First-principles data

According to PBEsol, NaBaSF (P4/nmm) (+3.6% uniaxial deformation along [001], cell otherwise fixed) has a static dielectric constant ε$_0$ of 13.7.
At the r2SCAN level, Ca$_2$MgAsClI$_2$ (Pm) shows a density of 3.008 g/cc, a mean NN distance of 2.715 Å, an a-axis lattice constant of 7.184 Å, a unit-cell parameter b of 4.531 Å, a c of 8.256 Å and a ∠(a, c) of the conventional cell of 105.7 degrees.
According to HSE06, In$_3$BN$_3$P (P3m1) (+1% (11-20) biaxial strain) has a volume per atom of 14.9 Å³/atom.
According to vdW-DF3-opt2, BaTiNb$_2$O$_8$ (P-3m1) (under uniaxial strain of +1.5% in the [11-20] direction) has a calculated smallest direct gap of 2.965 eV.
At the r2SCAN level, wolframite-type InVO4 (P2/c) (-3% biaxial strain in the (001) plane) shows an a-axis lattice constant of 4.596 Å, a unit-cell parameter b of 5.462 Å, a c of 5.073 Å, a density of 6.001 g/cc, a mean NN distance of 1.824 Å and a shortest In–X distance (X in the first shell) of 2.059 Å. Measurements on unstrained InVO4 (phase not stated) find a density of 4.61 g/cm³ (crystalline phase).
According to PBEsol, Ir$_3$Ni$_2$ (C2/m) (remark: without LO-TO splitting) has a highest optical phonon frequency at Γ of 245 cm⁻¹.
At the r2SCAN level, Nb3WB4 (Cm) (remark: without LO-TO splitting) shows a highest optical phonon frequency at Γ of 646 cm⁻¹.
According to PBEsol, Pb$_6$SeTe$_5$ (C2/m) has a volume per atom of 32.6 Å³/atom.